Calculated properties

| Compound | Symmetry | System | Method | Remark | Result |
|---|---|---|---|---|---|
| copper (Cu) | Fm-3m | Cu-site Fe impurity at the 60° dislocation (b = 1/2⟨110⟩), Burgers vector 1/2⟨110⟩, line along ⟨110⟩, glide plane (111), one defect per 7.6 Å of line | DFT-PBEsol | the same calculation in r2SCAN missed its lab check; only the best place tried, as it's hardly bound or is repelled | defect–dislocation interaction energy, with attraction counted as positive 0.01 eV |
| carborundum (SiC) | P6_3mc | substitutional B on the Si site at the C core of the basal 90° Shockley partial dislocation, 4H polytype, Burgers vector 1/3⟨1-100⟩, line along ⟨11-20⟩, glide plane (0001), core structure: glide set, with the double-period reconstruction, one defect per 12.3 Å of line | HSE06 on r2SCAN geometries | the same calculation in r2SCAN missed its lab check in Si | E_b to the dislocation (E_b > 0 attractive), E_F − E_VBM = 0.49 eV 1.70 eV; E_b to the dislocation (E_b > 0 attractive), E_F − E_VBM = 2.91 eV 0.45 eV |
| gallium mononitride (GaN) | P6_3mc | Ga-site Ni at an a-type TED, Burgers vector 1/3⟨11-20⟩, line along [0001], glide plane (1-100), core structure: 5/7 ring, one defect per 10.4 Å of line | DFT (r2SCAN) | this method missed its lab check in Si | binding energy to the dislocation, positive if they attract, Fermi level 51% of the way up the gap, charge +1 at the core and 0 in the bulk 1.92 eV; defect–dislocation binding energy for q = 0, positive for attraction 1.88 eV |
| Mo | Im-3m | Mg on Mo's site at the ⟨100⟩ edge dislocation, Burgers vector ⟨100⟩, line along ⟨011⟩, glide plane (011), one defect per 8.9 Å of line | DFT-PBEsol | the same calculation in r2SCAN missed its lab check in other metals | defect–dislocation interaction energy, with attraction counted as positive 0.92 eV |
| iridium (Ir) | Fm-3m | Ir-site Y impurity at the 60° dislocation (b = 1/2⟨110⟩), Burgers vector 1/2⟨110⟩, line along ⟨110⟩, glide plane (111), one defect per 8.1 Å of line | RPBE on PBEsol geometries | the same calculation in r2SCAN missed its lab check in other metals | defect–dislocation interaction energy, with attraction counted as positive 1.81 eV |
| gallium monoarsenide (GaAs) | F-43m | Zn_Ga at the As core of the 90° Shockley partial dislocation, Burgers vector 1/6⟨112⟩, line along ⟨110⟩, glide plane (111), core structure: glide set, with the double-period reconstruction, one defect per 16.0 Å of line | dielectric-dependent r2SCAN hybrid on r2SCAN geometries | the same calculation in r2SCAN missed its lab check in Si; includes the potential of a charged line, which depends on the cell | defect–dislocation binding energy for q = -1, positive for attraction 0.57 eV |
| Si | Fd-3m | interstitial K at the Frank partial of interstitial type, Burgers vector 1/3⟨111⟩, line along ⟨110⟩, fault plane (111), core structure: 5/7 ring, with every atom fourfold, one defect per 15.4 Å of line | DFT (r2SCAN) | this method missed its lab check | E_b to the dislocation (E_b > 0 attractive), E_F − E_VBM = 0.16 eV 2.87 eV; E_b to the dislocation (E_b > 0 attractive), E_F − E_VBM = 0.42 eV 3.10 eV |
| wolfram (W) | Im-3m | titanium replacing tungsten at the pure edge (1/2)⟨111⟩ dislocation, Burgers vector 1/2⟨111⟩, line along ⟨112⟩, glide plane (110), one defect per 7.7 Å of line | RPBE on PBEsol geometries | the same calculation in r2SCAN missed its lab check | defect–dislocation interaction energy, with attraction counted as positive 0.29 eV |
| carbon (C) | Fd-3m | B dopant on the C lattice site at the Shockley partial with 90° between its line and Burgers vector, Burgers vector 1/6⟨112⟩, line along ⟨110⟩, glide plane (111), core structure: glide set, with the double-period reconstruction, one defect per 10.1 Å of line | HSE06 on r2SCAN geometries | the same calculation in r2SCAN missed its lab check in Si | E_b to the dislocation (E_b > 0 attractive), E_F − E_VBM = 0.01 eV 1.16 eV; E_b to the dislocation (E_b > 0 attractive), E_F − E_VBM = 4.81 eV 0.92 eV |